DFT results

When SiMe3(OMe) adsorbed on amorphous SiO2 with 4.1 Si-CH3 per nm² (coverage 0.69 per nm², intact) is calculated with RPA@PBEsol//r²SCAN+rVV10 (remark: not checked against measurements; one small patch, and a learned potential made the glass), the ΔE_ads (negative means binding) is -0.36 eV.